{"compound": "Ca2AgAu4Zn3", "space_group": "P-4m2", "method": "DFT-r2SCAN", "density of electronic states at εF [per eV per atom]": 0.34}
{"compound": "MnCo5Ga4 intermetallic", "space_group": "P4/mmm", "method": "DFT-r2SCAN", "elastic modulus c11 [GPa]": 235, "elastic modulus c12 [GPa]": 144, "elastic modulus c13 [GPa]": 135, "elastic modulus c33 [GPa]": 295, "elastic modulus c44 [GPa]": 123, "elastic modulus c66 [GPa]": 137}
{"compound": "potassium titanium vanadium oxide (KTi2V3O12)", "space_group": "R-3c", "method": "DFT-r2SCAN", "average net Bader charge per K atom [e]": 0.90, "average net Bader charge per Ti atom [e]": 2.43, "average net Bader charge per V atom [e]": 2.30, "average net Bader charge per O atom [e]": -1.05}
{"compound": "nickel copper silicide (Ni4CuSi)", "space_group": "C2/m", "method": "DFT-r2SCAN", "formation energy [eV/atom]": -0.20}
{"compound": "sodium palladium oxide (Na2Pd3O7)", "space_group": "P-1", "method": "r2SCAN shifted to the HSE06 gap", "direct optical absorption onset E_onset at 1 μm⁻¹ [eV]": 2.82, "theoretical E_onset − Eg [eV]": 0.08, "direct optical absorption onset E_onset at 10 μm⁻¹ [eV]": 3.47, "α_direct at λ = 589 nm [per μm]": 0.00, "ideal solar cell efficiency for a 0.5 μm thick absorber with direct absorption only [%]": 6.6}
{"compound": "fcc titanium", "method": "DFT-r2SCAN", "elastic modulus c11 [GPa]": 94.2, "elastic modulus c12 [GPa]": 69.8, "elastic modulus c44 [GPa]": 66.6}
{"compound": "V2Ni9Rh intermetallic", "space_group": "P4/mmm", "method": "DFT-r2SCAN", "principal EFG component Vzz at the V site [×10²¹ V/m²]": -0.28, "ηQ(V)": 0.09, "magnitude of the V quadrupole coupling constant [MHz]": 0.350, "highest zero-field quadrupole resonance frequency of the V nuclei [MHz]": 0.075, "principal EFG component Vzz at the Rh site [×10²¹ V/m²]": -3.21, "ηQ(Rh)": 0.07}
{"compound": "FePdAgAu intermetallic", "space_group": "P4mm", "method": "DFT-r2SCAN", "principal EFG component Vzz at the Ag site [×10²¹ V/m²]": -0.75, "ηQ(Ag)": 0.00}